{"compound": "MgZnSSe", "space_group": "R3m", "system": "(11-20) surface, 8.0 Å film", "method": "PBE+D3(BJ)", "E_vac − E_CBM [eV]": 3.3}
{"compound": "HfTiGeSi3", "system": "film, in (100) orientation,, thickness: approx. 9 Å, indexing: ordered cell, substitution: Pt for outermost Ge", "method": "DFT-LDA", "vacuum work function [eV]": 4.3}
{"compound": "GaAlAs2", "space_group": "P3m1", "system": "Ge atom occupying a Ga lattice site (Ge_{Ga}) (site 2 of 3), substitution level 1/9", "method": "GGA-PBEsol", "ΔE_sub [eV]": 1.2}
{"compound": "BaSrTiZrO6", "space_group": "F-43m", "system": "Bi atom occupying a Ti lattice site (Bi_{Ti}), substitution level 1/4", "method": "GGA-PBEsol", "a-axis length [Å]": 8.180, "⟨dNN⟩ (dopant site, 6-fold coordination) [Å]": 2.171, "per-atom volume change ΔV/V0 [%]": 3.080}
{"compound": "Sc2InAlO6", "space_group": "R3", "system": "Er atom occupying a Sc lattice site (Er_{Sc}) (site 2 of 2), substitution level 1/8", "method": "HSEsol", "remark": "doubtful", "calculated widest DOS gap near the Fermi level EF [eV]": 5.335}
{"compound": "(11-20) thallium indium sulfide-III surface", "system": "5.7 Å slab", "method": "DFT-LDA", "E_vac − E_CBM [eV]": 4.0}
{"compound": "yttrium orthoniobate", "space_group": "P2/c", "experimental value": "YNbO4 (C2/c): optical gap = 4.1 eV (absorbance spectrum)", "method": "PBE0@PBE", "calculated energy band gap [eV]": 6.1}
{"compound": "Zn2Cd2Se2STe", "space_group": "Pmm2", "method": "HSE06+D3(BJ)", "calculated energy band gap [eV]": 1.6}